With DFT-PBEsol, we obtain for the (010) surface of Zr5C4N in Immm (4.6 Å film) a density of states within about 0.2 eV of the Fermi energy of 0.306 states/eV per atom. Calculations on the (100) surface of HfZr2Ga2 in P4/mbm (10.8 Å film) with DFT-HSE06 yield a density of states within about 0.2 eV of the Fermi energy of 0.872 states/eV per atom. Calculations on Sc3FeC4 in Immm with DFT (LDA) yield a density of states within about 0.2 eV of the Fermi energy of 0.460 states/eV per atom, a spin polarisation of the electronic states near the Fermi level of -16.64 % and a maximum site-projected spin moment of 0.704 μB. With MS-B86bl, we obtain for the (100) surface of Ta2NbSi2 in P4/mbm (6.7 Å film) a density of states within about 0.2 eV of the Fermi energy of 0.927 states/eV per atom. Calculations on MgMnRhPt in F-43m with DFT (LDA) yield a density of states within about 0.2 eV of the Fermi energy of 0.488 states/eV per atom, an average Fermi velocity of 2.714 10⁵ m/s, a spin polarisation of the electronic states near the Fermi level of 50.07 % and a maximum site-projected spin moment of 3.394 μB. With DFT-HSE06, we obtain for trigonal Mg7In2(11-20) in #162 (8.3 Å film) (remark: doubtful: the cells may differ in a second way, such as a distortion that only some of them made, so their differences needn't come from the stated change) a density of states within about 0.2 eV of the Fermi energy of 0.282 states/eV per atom. Calculations on orthorhombic Ti3Ta in #44 with SOGGA yield a density of states within about 0.2 eV of the Fermi energy of 1.270 states/eV per atom and an average Fermi velocity of 2.743 10⁵ m/s. With DFT-HSE06, we obtain for tetragonal TiRu2Ni3Al4 in #99 a density of states within about 0.2 eV of the Fermi energy of 0.302 states/eV per atom. With DFT-PBEsol, we obtain for the (11-20) surface of HfTi3Bi2P2 in P3m1 (7.3 Å film) a density of states within about 0.2 eV of the Fermi energy of 0.717 states/eV per atom. With HSEsol, we obtain for the (001) surface of V2MoO6 in P42/mnm (8.2 Å film) a density of states within about 0.2 eV of the Fermi energy of 0.356 states/eV per atom. With DFT-r2SCAN, we obtain for the (100) surface of CoNi3Al3 in Imm2 (4.0 Å film) a density of states within about 0.2 eV of the Fermi energy of 0.776 states/eV per atom, a spin polarisation of the electronic states near the Fermi level of -33.37 % and a maximum site-projected spin moment of 1.831 μB. With DFT-HSE06, we obtain for tetragonal Mg3RhCu2(110) in #123 (6.6 Å film) (remark: doubtful) a density of states within about 0.2 eV of the Fermi energy of 0.223 states/eV per atom. With rev-vdW-DF2, we obtain for the (001) surface of HfTi4N4 in I4/m (6.3 Å film) a density of states within about 0.2 eV of the Fermi energy of 0.410 states/eV per atom. With DFT-HSE06, we obtain for Pt4NiAg in P4/mmm a density of states within about 0.2 eV of the Fermi energy of 0.435 states/eV per atom, a spin polarisation of the electronic states near the Fermi level of -23.14 % and a maximum site-projected spin moment of 1.313 μB. Calculations on orthorhombic Nb3Ru in #63 with DFT (LDA) yield a density of states within about 0.2 eV of the Fermi energy of 0.622 states/eV per atom. With vdW-DF-cx, we obtain for the (001) surface of NbCoSi in P4/nmm (18.5 Å film) a density of states within about 0.2 eV of the Fermi energy of 0.530 states/eV per atom. With DFT-PBEsol, we obtain for orthorhombic Sr2Au2Al in #43 a density of states within about 0.2 eV of the Fermi energy of 0.657 states/eV per atom, a VRH shear modulus G of 16.42 GPa, an isotropic Young's modulus in the Voigt–Reuss–Hill (VRH) scheme of 44.32 GPa, a ν (Hill average) of 0.349, a polycrystalline longitudinal elastic wave velocity vl of 3.045 km s⁻¹ and a shear sound speed (polycrystalline) of 1.464 km s⁻¹. With DFT-r2SCAN, we obtain for rhombohedral CaPtAl2 in #160 a density of states within about 0.2 eV of the Fermi energy of 0.381 states/eV per atom and an average Fermi velocity of 7.350 10⁵ m/s. Calculations on the (101) surface of Pt2Ni3 in I4/mmm (7.9 Å film) with DFT-HSE06 yield a density of states within about 0.2 eV of the Fermi energy of 0.368 states/eV per atom, a spin polarisation of the electronic states near the Fermi level of -26.74 % and a maximum site-projected spin moment of 1.218 μB. Calculations on tetragonal Ca4Mg in #87 with rev-vdW-DF2 yield a density of states within about 0.2 eV of the Fermi energy of 1.222 states/eV per atom. With r2SCAN+D3(BJ), we obtain for the (010) surface of CsRbO2Cl in Cm (7.3 Å film) (remark: doubtful: the cells may differ in a second way, such as a distortion that only some of them made, so their differences needn't come from the stated change) a density of states within about 0.2 eV of the Fermi energy of 1.065 states/eV per atom. With DFT-r2SCAN, we obtain for rhombohedral Ta2Mo5(10-11) in #166 (11.4 Å film) a density of states within about 0.2 eV of the Fermi energy of 0.723 states/eV per atom. Calculations on a (100)-oriented film of LaPtRhGe2 (about 8 Å thick (on the ordered crystal's own axes), with Ir for the outermost Pt) with DFT-HSE06 yield a density of states within about 0.2 eV of the Fermi energy of 0.378 states/eV per atom. Calculations on rhombohedral Sc4IrCo2(10-11) in #166 (11.2 Å film) with DFT-HSE06 yield a density of states within about 0.2 eV of the Fermi energy of 0.577 states/eV per atom. With HSE12s, we obtain for trigonal SrLa2(10-10) in #164 (9.8 Å film) (remark: doubtful) a density of states within about 0.2 eV of the Fermi energy of 1.238 states/eV per atom. With DFT-r2SCAN, we obtain for the (110) surface of CrTiZrN3 in I4mm (8.7 Å film) a density of states within about 0.2 eV of the Fermi energy of 0.269 states/eV per atom, a spin polarisation of the electronic states near the Fermi level of -30.11 % and a maximum site-projected spin moment of 3.038 μB. Calculations on orthorhombic LaRhSn2(100) in #63 (6.8 Å film) with HSE12s yield a density of states within about 0.2 eV of the Fermi energy of 0.760 states/eV per atom. With HSEsol+SOC, we obtain for hexagonal MoRuGe in #187 a density of states within about 0.2 eV of the Fermi energy of 0.281 states/eV per atom and an average Fermi velocity of 6.310 10⁵ m/s. Calculations on cubic ScAu2Al in #225 with MS-B86bl yield a density of states within about 0.2 eV of the Fermi energy of 0.430 states/eV per atom and an average Fermi velocity of 7.505 10⁵ m/s. Calculations on orthorhombic Co6GaAl5(010) in #65 (12.0 Å film) with DFT-PBEsol yield a density of states within about 0.2 eV of the Fermi energy of 0.539 states/eV per atom. With HISS, we obtain for the (110) surface of Fe3CoNi in P4mm (6.9 Å film) a density of states within about 0.2 eV of the Fermi energy of 0.168 states/eV per atom, a spin polarisation of the electronic states near the Fermi level of 17.88 % and a maximum site-projected spin moment of 3.394 μB. Calculations on the (10-11) surface of In3Se2 in R-3m (3.5 Å film) with DFT-HSE06 yield a density of states within about 0.2 eV of the Fermi energy of 0.377 states/eV per atom.